## Cs5PtAu2 [Pbam]
r2SCAN meta-GGA results
field gradient Vzz (Pt): 2.87 ×10²¹ V/m²
field gradient's asymmetry (Pt): 0.68
field gradient Vzz (Au): 1.96 ×10²¹ V/m²
field gradient's asymmetry (Au): 0.53
quadrupole coupling size (Au): 25.9 MHz
highest NQR line (Au): 13.5 MHz

## Al$_{3}$CoNb$_{2}$ [P6$_{3}$/mmc, No. 194]
r²SCAN + SOC results
magnetic anisotropy constant: 0.31 MJ/m³
magnetic anisotropy energy: 0.17 meV per magnetic atom

## I4/mmm Bi2O2Se(101) on I4/mmm SnF4(001)
r²SCAN+rVV10 with HSE06 band edges results
remark: this method missed its lab check
conduction offset (film less substrate): 0.52 eV

## PbCoP$_{2}$O$_{8}$ [C2/m, No. 12]
r²SCAN+U results
computed band gap: 1.2 eV

## layered perovskite Ti$_{2}$La$_{2}$O$_{7}$ [P2$_{1}$, No. 4], La on the Ti site, Wyck. 2a, frac. coords. 0.47 0.09 0.38, most defect-favoring growth limit
r²SCAN with HSE06 band edges results
remark: further charges may be stable
formation energy with Fermi level at valence band top (charge +1): 0.76 eV

## PtIrRhNb [Pmmm, No. 47]
r2SCAN meta-GGA results
field gradient Vzz (Ir): -3.90 ×10²¹ V/m²
field gradient's asymmetry (Ir): 0.64
quadrupole coupling size (Ir): 76.9 MHz
highest NQR line (Ir): 41.0 MHz
field gradient Vzz (Pt): 3.16 ×10²¹ V/m²
field gradient's asymmetry (Pt): 0.58

## NbMg$_{2}$N$_{3}$ [C2/c, No. 15], S on the N site, Wyck. 4e, frac. coords 0 0.1 0.25, defect's lowest-energy growth limit
r²SCAN with HSE06 band edges results
remark: further charges may be stable
formation energy with Fermi level at valence band top (charge +1): 0.58 eV

## YOF [Pnma, No. 62], F vacancy defect, growth conditions giving the lowest defect formation energy
r²SCAN with HSE06 band edges results
remark: further charges may be stable
formation energy with Fermi level at valence band top (charge 0): 0.73 eV

## AlGaBaSe$_{4}$ [P4/nbm, No. 125], p-type conduction
r²SCAN + SOC results
highest power factor over relaxation time (with a coefficient of at least 100 microvolt per K, 300 K): 9.6 ×10¹⁰ W/(m K² s)

## Cr2MnAl [Immm]
r²SCAN + SOC results
orbital moments (spins along a, Cr): -0.010 μB
orbital moments (spins along a, Mn): 0.009 μB
orbital moments (spins along c, Cr): -0.011 μB
orbital moments (spins along c, Mn): 0.012 μB

## Sc2ZrCo2 [C2/c]
r2SCAN meta-GGA results
mean spins by Hirshfeld partitioning (Co): 0.54 μB

## VTi$_{2}$Ba$_{3}$O$_{8}$ [P$\bar{3}$m1, No. 164]
r²SCAN + SOC results
magnetic anisotropy constant: 0.0037 MJ/m³
magnetic anisotropy energy: 0.0050 meV per magnetic atom

## NbCrCa$_{2}$O$_{6}$ [P2$_{1}$/c, No. 14]
r²SCAN + SOC results
orbital moments (spins along a, Cr): -0.025 μB

## IrZnBa$_{3}$O$_{6}$ [C2/c, No. 15]
r2SCAN meta-GGA results
sizes of spin moments (with spin-orbit coupling, Ir): 0.20 μB
net spin moment (with spin-orbit coupling): 0.41 μB per formula unit

## Ti$_{5}$BaO$_{11}$ [P2$_{1}$/c, No. 14], Nd on the Ba site, growth conditions giving the lowest defect formation energy
r²SCAN with HSE06 band edges results
remark: further charges may be stable
formation energy with Fermi level in mid gap: -0.88 eV

## Ba2SmUS6 [P21/c]
r²SCAN+rVV10 results
remark: 4f levels left out
formation energy with spin-orbit coupling: -2.226 eV/atom

## CoFr$_{2}$Cl$_{5}$ [I4mm, No. 107]
HSE06 hybrid DFT results
sizes of the largest moments within atomic spheres (Co): 2.01 μB

## IrRhPdO$_{6}$ [P$\bar{3}$1c, No. 163], 193Ir Mössbauer parameters
r2SCAN meta-GGA results
quadrupole splitting (Ir): 1.41 mm/s
field gradient Vzz (Ir): 9.13 ×10²¹ V/m²
field gradient's asymmetry (Ir): 0.00

## CuFe$_{2}$F$_{8}$·2H$_{2}$O [C2/c, No. 15]
r²SCAN+U results
electron density of states mass: 10 m_e
effective density of conduction states at 300 K: 8.3e+20 per cm³
distance to the next conduction band of its spin: 0.37 eV
hole density of states mass: 21 m_e
effective density of valence states at 300 K: 2.5e+21 per cm³
distance to the next valence band of its spin: 0.20 eV

## Ni$_{3}$S$_{2}$(10$\bar{1}$1) (R32)/CaAgP(10$\bar{1}$0) (P$\bar{6}$2m) interface
r²SCAN+rVV10 results
remark: this method failed a lab check: work of separation
work of separation: 1.54 J/m²

## WSrON$_{2}$ [Pca2$_{1}$, No. 29]
r2SCAN meta-GGA results
rms displacement at 298 K (Sr, a): 0.078 Å
rms displacement at 298 K (Sr, b): 0.079 Å
rms displacement at 298 K (Sr, c): 0.086 Å
rms displacement at 298 K (W, a): 0.052 Å
rms displacement at 298 K (W, b): 0.053 Å
rms displacement at 298 K (W, c): 0.060 Å

## Ba$_{2}$MgB$_{2}$O$_{6}$ [R$\bar{3}$m, No. 166], La on the Ba site, growth conditions giving the lowest defect formation energy
r²SCAN with HSE06 band edges results
formation energy with Fermi level at valence band top (charge +1): -3.21 eV
formation energy with Fermi level at valence band top (charge 0): 2.07 eV
formation energy with Fermi level at valence band top (charge -1): 7.84 eV

## tetragonal scheelite VBiO$_{4}$ [I4$_{1}$/a, No. 88], vanadium vacancy defect, growth conditions giving the lowest defect formation energy
r²SCAN with HSE06 band edges results
formation energy with Fermi level at valence band top (charge +1): 4.02 eV

## CsVSeS2 [P-1]
HSE06 hybrid DFT results
computed band gap: 1.6 eV

## Rb$_{6}$Cl$_{5}$ [C2/m, No. 12]
r²SCAN+rVV10 results
hole mass (at 6° from the normal to the bc plane): 1.7 m_e
hole mass (at 6° from c): 3.8 m_e
hole mass (along b): 4.8 m_e

## Mg2IrAg [P4/mmm]
r2SCAN meta-GGA results
quadrupole coupling size (Ir): 335 MHz
highest NQR line (Ir): 168 MHz

## IrNi$_{4}$Mn [Cmmm, No. 65]
r²SCAN + SOC results
orbital moments (spins along c, Mn): 0.045 μB
orbital moments (spins along c, Ir): -0.012 μB

## Ga$_{3}$Ir$_{2}$NiZr$_{2}$Hf [Amm2, No. 38]
r2SCAN meta-GGA results
field gradient Vzz (Ir): 43.1 ×10²¹ V/m²
field gradient's asymmetry (Ir): 0.04
quadrupole coupling size (Ir): 850 MHz
highest NQR line (Ir): 425 MHz

## AgY$_{2}$La [P4/mmm, No. 123]
r2SCAN meta-GGA results
field gradient Vzz (La): -0.86 ×10²¹ V/m²
quadrupole coupling size (La): 4.27 MHz
highest NQR line (La): 0.915 MHz
field gradient Vzz (Y): 3.50 ×10²¹ V/m²
field gradient Vzz (Ag): -1.16 ×10²¹ V/m²

## VMnGa [P63/mmc]
r²SCAN + SOC results
orbital moments (spins along c, Mn): 0.009 μB
orbital moments (spins along a, Mn): 0.015 μB

## RbAuSe3 [C2/c]
r²SCAN+rVV10 results
quadrupole coupling size (Au): 629 MHz
highest NQR line (Au): 315 MHz

## CaCsP$_{3}$O$_{9}$ [Pnma, No. 62], T/K = 300
r2SCAN meta-GGA results
frequency below which heat is carried (50%): 39 cm-1